Simulation summary

Compound; Space group; Theory; Formation energy [eV/atom]; expt.
MgCd₂PI₃; Pm; r²SCAN+rVV10; -0.67; -
Sr5Co2Fe2O11; C2/m; r²SCAN+U; -2.32; -
KIF₄; P4/mmm; PBE0; -1.93; -
LuPdIn; P6̄2m; r²SCAN; -0.86; -
Cu₂CdI₄; I4̄2m; r²SCAN+rVV10; -0.39; -
La₄NiMn₃O₁₂; P1̄; r²SCAN+rVV10; -3.00; -
HfNbSi4; P6222; r²SCAN; -0.51; -
LiHg2TiF6; P-1; r²SCAN+U; -2.72; -
Hf₄Os₅P₃; Amm2; r²SCAN; -0.49; -
YPt₅; P6/mmm; r²SCAN; -0.74; -
Ti4As3; I-43d; r²SCAN; -0.99; -
MnZn; Fd3̄m; r²SCAN; -0.10; -
LiNi₂F₆; P4₂/mnm; r²SCAN; -2.35; -
Cs₂Cd₃Te₄; Ibam; GGA-PBE; -0.73; -
NbCoBe₄; P6/mmm; r²SCAN; -0.15; -
beta-GeTe; -; r²SCAN+rVV10; -0.02; GeTe (R3m): formation enthalpy = -32.64 kJ/mol (298 K)